Task: estimate the r2SCAN+rVV10 result for the reaction SiMe2(tBu)(NMe2) → C8H20NSi* + H* (by C-H scission, on the surface's metal atoms; SiMe2(tBu)(NMe2) = (tert-butyl)(dimethylamino)dimethylsilane) on pristine (100) surface of TiN (surface cell area 1.16 nm²) (remark: this method missed its lab check on barriers).
Answer: activation barrier from the adsorbed state 1.83 eV and saddle-point energy relative to the isolated reactants 0.74 eV

Task: estimate the transition-state theory on optB88-vdW//r2SCAN+rVV10 result for the reaction O-H* + HfCl4 → O-HfCl3* + HCl at a full inhibitor layer of butylphosphonic acid (bound by BuPO3H2 + OH* → PC4H10O3* + H2O; 4.7 per nm²), less one molecule per cell, on OH-terminated amorphous Ta2O5 (4.7 OH nm⁻²) (surface cell area 1.27 nm², p = 10 Pa) (remark: not checked against measurements; an unconfirmed saddle; one patch of a glass that a learned potential made; the reference layer relaxed to a lower form; the slab has a lower form; with estimated vibrations).
Answer: log10 of the net rate per site in s⁻¹ at 150 °C, for this reaction in the absence of competing ones -12.8, log10 of the net rate per site in s⁻¹ at 250 °C, for this reaction in the absence of competing ones -7.9 and log10 of the net rate per site in s⁻¹ at 350 °C, for this reaction in the absence of competing ones -4.8

Q: What does rev-vdW-DF2//r2SCAN+rVV10 give for the reaction O-H* + Ru(acac)2(CO)2 → O-Ru(acac)(CO)2* + Hacac (Ru(acac)2(CO)2 = bis(acetylacetonato)dicarbonylruthenium) on amorphous MoO3 with 4.1 OH per nm² (a model of molybdenum's native oxide) (1.46 nm² cell) (remark: not checked against measurements; one patch of a glass that a learned potential made)?
A: The reaction energy from the separated reactants to the separated products is -0.52 eV.

Q: What does DD-PBE0 give for interstitial H in amorphous InGaZnO4 (cooled at 3 K/ps) (168-atom sample no. 6, Fermi level at the conduction band minimum, against ½H2) (remark: a learned potential made the glass; not checked against measurements)?
A: The min. E_f over sites (charge state +1) is -0.83 eV, the formation energy of the charge -1 defect at its most stable site, with only hydrides counted in the -1 state is 0.43 eV and the formation energy of a hydroxyl with two nearby trapped electrons at the most stable site in charge state -1 is -0.21 eV.

Task: estimate the DFT-r2SCAN result for C-doped Ge (Fd-3m, 8.1×10²⁰ cm⁻³, 1.85 at.% substitutional C) (neutral dopants in a periodic supercell, undoped r2SCAN lattice parameters, without SOC, CBM taken at L) (remark: not checked against measurements; the doped cell is a semimetal).
Answer: v_doped/v_undoped (conduction band velocity, supercell folding corrected, at the filling level for one electron per dopant) 0.90, spectral weight of the unfolded conduction band at the level corresponding to one electron per dopant 79 %, site-projected CB weight on C (at the filling level for 1 electron/dopant) 4.7 % and site-projected conduction-band weight (replaced atom, before doping, at the level reached with one electron per dopant) 1.9 %

Q: What does r2SCAN+rVV10 give for (3-aminopropyl)triethoxysilane adsorbed on bare Ru(0001) (1.01 nm² cell) (remark: crowded by its periodic images)?
A: The shortest distance from the molecule's N to the surface's Ru is 2.25 Å, the shortest distance from the molecule's O to the surface's Ru is 2.33 Å and the net molecular charge in the adsorbed state (Bader partitioning) is -0.05 e.

Q: What does rev-vdW-DF2 give for CH3C adsorbed on Rh(211) (supercell area of 1.07 nm²)?
A: The mean energy of formation per adsorbate from CH4(g) and H2(g) at 0.9 per nm² is 0.93 eV, the mean energy of formation per adsorbate from CH4(g) and H2(g) at 2.8 per nm² is 0.92 eV, the mean energy of formation per adsorbate from CH4(g) and H2(g) at 3.7 per nm² is 0.95 eV, the mean energy of formation per adsorbate from CH4(g) and H2(g) at 5.6 per nm² is 1.02 eV, the mean energy of formation per adsorbate from CH4(g) and H2(g) at 7.5 per nm² is 1.12 eV and the mean energy of formation per adsorbate from CH4(g) and H2(g) at 8.4 per nm² is 1.26 eV.

Task: estimate the RPBE//r2SCAN+rVV10 result for the etch step *HfF2 + HF(g) → *HfF2-F + H (on 1 O) (HF splitting its H-F bond; once the site has reacted with 2 HF) on bare monoclinic HfO2(001) (1.06 nm² cell) (remark: not checked against measurements; the surface is metastable, as it has a lower form).
Answer: adsorption energy before reaction (negative if bound) -0.06 eV